First-principles data

[r2SCAN] regular Si atom (as a self-trapping site) near the interface of HfO2/SiO2 on Si(001) (model 2), 1.9 Å into the amorphous SiO2 film, measured from interface 1 (top (001) surface of Si in contact with SiO2), site with 4-fold coordination to O (remark: one site in one model; shallow levels aren't counted): most stable charge state over the full Si bandgap = 0.00 e
[HSE06] O vacancy close to the Si(001)/Si4O5N2 interface, 0.6 Å into the a-Si4O5N2 from interface 1 (remark: one site in one model; shallow levels aren't counted): most stable charge state over the full Si bandgap = 0.00 e